{"compound": "TaS2", "system": "two-dimensional crystal, untwisted bilayer, S over a subsurface S site of the other layer", "method": "DFT (LDA)", "density of states N(E) averaged over approximately EF ± 0.2 eV [states/eV per atom]": 0.538}
{"compound": "NbS2", "system": "two-dimensional crystal", "method": "DFT-PBE", "density of states N(E) averaged over approximately EF ± 0.2 eV [states/eV per atom]": 0.850}
{"compound": "SnTe2", "system": "two-dimensional crystal, two monolayers stacked with a 180° twist, tellurium above tin", "method": "PBE+D3", "remark": "doubtful", "density of states N(E) averaged over approximately EF ± 0.2 eV [states/eV per atom]": 0.438}
{"compound": "TiSe2", "system": "two-dimensional crystal, bilayer, 0° twist, Se atop Ti", "method": "DFT-r2SCAN", "density of states N(E) averaged over approximately EF ± 0.2 eV [states/eV per atom]": 0.240}
{"compound": "SnSeTe", "system": "sheet, two layers, parallel, Te over Sn", "method": "DFT (LDA)", "density of states N(E) averaged over approximately EF ± 0.2 eV [states/eV per atom]": 0.420}
{"compound": "VS2", "system": "two-dimensional crystal", "method": "DFT (LDA)", "density of states N(E) averaged over approximately EF ± 0.2 eV [states/eV per atom]": 0.788, "largest single-site spin moment (m_max) [Bohr magnetons]": 0.000}
{"compound": "TaSTe", "system": "two-dimensional crystal", "method": "PBE+D3(BJ)", "density of states N(E) averaged over approximately EF ± 0.2 eV [states/eV per atom]": 0.776}
{"compound": "VSSe", "system": "two-dimensional crystal, 180°-twisted bilayer, Se-on-Se stacking", "method": "revPBE", "density of states N(E) averaged over approximately EF ± 0.2 eV [states/eV per atom]": 0.491, "spin polarization around the Fermi energy [%]": -2.18, "largest single-site spin moment (m_max) [Bohr magnetons]": 0.789}
{"compound": "Al2PbGeI2", "system": "sheet, two layers, turned 180°, I over Al", "method": "DFT (LDA)", "density of states N(E) averaged over approximately EF ± 0.2 eV [states/eV per atom]": 0.347}
{"compound": "Al2GeI2", "system": "two-dimensional crystal", "method": "LDA (VWN)", "density of states N(E) averaged over approximately EF ± 0.2 eV [states/eV per atom]": 0.218}
{"compound": "GaCBr", "system": "two-dimensional crystal, bilayer, 0° twist, Br atop Ga", "method": "PBE+D3(BJ)", "remark": "doubtful", "density of states N(E) averaged over approximately EF ± 0.2 eV [states/eV per atom]": 0.136}
{"compound": "Pt2STe", "system": "sheet, two layers, parallel, S over Te", "method": "RPBE", "density of states N(E) averaged over approximately EF ± 0.2 eV [states/eV per atom]": 0.535}